| Formula | Symmetry | System | Theory | Remark | Result |
|---|---|---|---|---|---|
| In3Al2P3As2 | Cm, No. 8 | - | PET-OMat-S (machine-learned potential) | - | average volume per atom 25.1 Å³/atom |
| Pd2NiGe4 | R-3m, No. 166 | - | DFT-HSE06 | - | calculated band-gap energy 0.00 eV |
| GaBrI2 | P-1 | at 4 GPa | HSE06+D3 | - | a-axis lattice constant 6.625 angstrom; lattice parameter b 6.783 angstrom; lattice constant c 7.385 angstrom; crystal density 5.349 g cm⁻³; average nearest-neighbor distance 2.404 angstrom; avg. NN distance at the Ga site (4 neighbors) 2.495 angstrom |
| α-WCl6 | - | under an applied pressure of 3 GPa | HLE17 | - | directional harmonic mean hole mass ⟨1/m_h*⟩⁻¹ 1.161 mₑ |
| CGe8Si3 | P3m1, No. 156 | - | MACE-MPA-0 (machine-learned potential) | - | elastic constant C44 35.80 GPa; isotropic Poisson ratio (VRH) 0.274; theoretical Vickers hardness (H_v, empirical model) 6.071 GPa; polycrystalline longitudinal sound velocity 5.341 km/s; aggregate shear-wave velocity V_S 2.982 km/s; elastic Debye temperature θ_D 359.8 K |
| Sc4Sb2PSe | P4/mmm, No. 123 | - | HISS | - | calculated band-gap energy 0.00 eV |
| Ge5Se3Te2 | R-3m | - | DFT-PBEsol | - | enthalpy of formation -0.17 eV per atom |
| β-MoB | - | +0.5% (100) biaxial strain | rSCAN | - | density of states within about 0.2 eV of the Fermi energy 0.435 states/eV per atom; mean Fermi velocity ⟨v_F⟩ 5.892 10⁵ m/s |
| CsMoSO6 | P312, No. 149 | - | DFT-PBEsol | doubtful | average volume per atom 15.6 Å³/atom |
| CoNi3GeSi3 | R3, No. 146 | -1.5% (0001) biaxial strain | DFT-r2SCAN | - | average volume per atom 11.1 Å³/atom |
| Ni7Al2 | P-3m1, No. 164 | - | BEEF-vdW | doubtful: it includes the strain energy of another functional's geometry | enthalpy of formation -0.31 eV per atom |
| Ga2Al2NAs3 | P3m1, No. 156 | - | DFT-r2SCAN | - | average volume per atom 19.4 Å³/atom |